Calculated properties

We ran r²SCAN+rVV10 on polar orthorhombic (Pca21) HfO2 with Gd on 12.5% of the cation sites, Si on 6.25% of the cation sites and compensating vacancies on 3.12% of the O sites (stress-free, one quasi-random Hf26Gd4Si2O62 cell, single domain, axis 1 the long one and 3 along the polarization as counted from fluorite) (remark: not checked against measurements; the polar phase is strongly distorted) and found that its elastic constant C44 is 65 GPa, its elastic constant C55 is 49 GPa and its elastic constant C66 is 85 GPa.

We ran r2SCAN on tantalum metal (Im-3m, No. 229) (pulled along [100] under a steady isostatic pressure of 4 GPa, otherwise free to deform, stress and strain zeroed after pressurization) and found that its transverse strain (perpendicular to the load and to [010], at 15% tensile strain) is -5.0 %, its transverse strain (perpendicular to the load and to [010], at 16.5% tensile strain) is -5.4 %, its transverse strain (perpendicular to the load and to [010], at 17.5% tensile strain) is -5.8 %, its transverse strain (perpendicular to the load and to [010], at 18.1% tensile strain) is -6.0 %, its transverse strain (perpendicular to the load and to [010], at 18.8% tensile strain) is -6.2 % and its transverse strain (perpendicular to the load and to [010], at 20% tensile strain) is -6.7 %.

We ran r²SCAN-D4//ωB97X-D3(BJ) on the Mo(CO)⁺ + PF3⁻ channel in the electron-impact ion-pair dissociation of gas-phase Mo(CO)(PF3) (remark: not checked against measurements; a ground state's spin is unsure) and found that its thermochemical threshold energy at 0 K is 8.44 eV.

When the initial uptake of bis(ethylcyclopentadienyl)ruthenium after the inhibitor hexafluoroacetylacetone (enol) (100 Pa; a layer with a one-molecule gap in each cell wherever it stays) on adsorbate-free Cu(111) against model SiOCH (methylated a-SiO2, 2.8 Si-bound CH3 and 1.4 OH per square nanometre) (precursor pressure at the surface 10 Pa) is calculated with transition-state theory on rev-vdW-DF2//r²SCAN+rVV10 (no better than guessing on published processes) (remark: this method missed its lab check on sticking probabilities; first steps on ideal surfaces, not a film's selectivity; one patch of a glass that a learned potential made; the limits are for a further step that takes 1 s or no time; the slab may have a lower form; this approach missed its lab check on selectivity; uptake on Cu(111) may be too high; uptake on SiOCH may be too high), the lower limit of log10 of the uptake rate on Cu(111) over that on SiOCH (150 °C) is 12.1, the lower limit of log10 of the uptake rate on Cu(111) over that on SiOCH (250 °C) is 11.2, the lower limit of log10 of the uptake rate on Cu(111) over that on SiOCH (350 °C) is 8.9, the upper limit of log10 of the uptake rate on Cu(111) over that on SiOCH (150 °C) is 17.2, the upper limit of log10 of the uptake rate on Cu(111) over that on SiOCH (250 °C) is 13.0 and the upper limit of log10 of the uptake rate on Cu(111) over that on SiOCH (350 °C) is 10.4.

When interstitial platinum (Pt_i) diffusion in 4H-silicon carbide (P63mc, No. 186) (path: the lowest for long-range travel within one plane, charge 0) is calculated with PBEsol (remark: not checked against measurements), the migration barrier is 0.94 eV, the migration volume (positive if pressure raises the barrier) is 1.3 Å³, the slope of the migration barrier with tensile biaxial strain in the (001) plane is -8 meV/%, the slope of the migration barrier with tensile strain under uniaxial stress along [100] (minimum over orientations) is -67 meV/% and the slope of the migration barrier with tensile strain under uniaxial stress along [100] (maximum over orientations) is 110 meV/%.

We ran r²SCAN+rVV10 on one NH3 molecule on free-standing monolayer h-BN with a six-atom hole (one ring) whose 6 rim atoms each carry one H (at the transition state for passing through) (remark: the gas bonds to the opening on its way, and may stay there; the molecule can also react with the sheet) and found that its harmonic wavenumber of the guest with the sheet held still (7th highest mode) is 440 cm-1, its harmonic wavenumber of the guest with the sheet held still (8th highest mode) is 321 cm-1, its harmonic wavenumber of the guest with the sheet held still (9th highest mode) is 313 cm-1, its harmonic wavenumber of the guest with the sheet held still (10th highest mode) is 263 cm-1, its harmonic wavenumber of the guest with the sheet held still (11th highest mode) is 235 cm-1 and its imaginary wavenumber along the path with the sheet held still is 105 cm-1.

We ran r²SCAN-D4//PBE0-D3(BJ) on the gas-phase reaction Hf(NMe2)3(NEtMe) → HfH(NMe2)3 + MeN=CHMe (remark: not checked against measurements) and found that its reaction enthalpy at 298 K is 172.5 kJ/mol.

When the reaction H2(g) + Br* → H* + HBr(g) (exchange with a surface group; the two bonds swap partners) at a surface Si atom on bromine-terminated Si(111) surface (cell cross-section 1.15 nm² parallel to the surface) is calculated with rev-vdW-DF2//r²SCAN+rVV10 (remark: not checked against measurements), the reaction energy (from the separated reactants to the separated products) is 0.70 eV, the reaction energy (from the separated reactants to the adsorbed products, before desorption) is 0.48 eV and the desorption energy of the gaseous product is 0.22 eV.

We ran RPBE ΔSCF on r²SCAN+rVV10 geometries on a surface O atom (bonded to 3 Ru, and to Al of the adsorbate; 0.1 Å above the adsorbate-free surface's top heavy atom) beside intact adsorbed AlMe2Cl on (0001) face of ruthenium with 25% of its hcp hollows filled by oxygen in a 2×2 superstructure (coverage = 0.99/nm2) (remark: its lab check passed, but had no case like this) and found that its core-level O 1s binding energy (from the Fermi level, calibrated to one measured line) is 530.69 eV.

When the reaction WCl5 → WCl4* + Cl* on clean W(110) (1.13 nm² supercell, gas pressure 10 Pa) is calculated with transition-state theory on optB88-vdW//r²SCAN+rVV10 (remark: r2SCAN+rVV10 missed its lab check on sticking probabilities; a lower, reacted state exists; an upper limit; no saddle was found), the log10 of the reaction probability per collision (250 °C) is 0.0.

When an O atom (bonded to 2 In and 1 Ga; 3.09 Å from the defect) at an O vacancy holding one H (charge -1; as H on metal; the missing O was bonded to 2 In and 1 Zn; nearest metals In at 1.9 Å, In at 2.0 Å, In at 2.6 Å, Ga at 3.2 Å and Ga at 3.3 Å) in a-InGaZnO4 model prepared by cooling at 270 K/ps is calculated with r2SCAN (remark: such values missed their lab check; a learned potential made the glass; metals trap two of the electrons, and in HSE06 such forms are almost never as stable as charge +1; includes a lasting rearrangement of the glass), the quadrupole coupling C_Q of ¹⁷O is 4.91 MHz and the field-gradient asymmetry η is 0.55.

When the gas-phase reaction ZnMe(NHEt) → ZnHMe + HN=CHMe is calculated with transition-state theory on r²SCAN-D4//PBE0-D3(BJ) (remark: not checked against measurements), the log10 of the high-pressure rate constant in s⁻¹ (200 °C) is -4.0, the log10 of the high-pressure rate constant in s⁻¹ (300 °C) is -1.0 and the log10 of the high-pressure rate constant in s⁻¹ (400 °C) is 1.2.